| Formula | Symmetry | Functional | Formation energy [eV/atom] |
|---|---|---|---|
| CsCl-type LaAg | - | DFT (r2SCAN) | -0.26 |
| Co3OF4 | Cmcm | r²SCAN+U | -2.00 |
| Cs2SnI4 | Cmce, No. 64 | r²SCAN+rVV10 | -1.25 |
| CsBiP2O7 | Cm, No. 8 | DFT (r2SCAN) | -2.20 |
| LuZr4Tl3 | I4/mcm, No. 140 | DFT (r2SCAN) | -0.17 |
| AgMnF3 | R3, No. 146 | DFT (r2SCAN) | -2.17 |
| Zr7Rh3 | P6_3mc, No. 186 | DFT (r2SCAN) | -0.53 |
| RbNaFe2O4 | C2, No. 5 | DFT (PBE) | -1.48 |
| HfFe6Be6 | C2/m, No. 12 | DFT (r2SCAN) | -0.11 |
| Ag3PS3 | R3, No. 146 | r²SCANh | -0.18 |
| KNaV2Cl6 | P312, No. 149 | r²SCAN+U | -1.80 |
| RbCrF3 | C2/c | r²SCAN+U | -2.88 |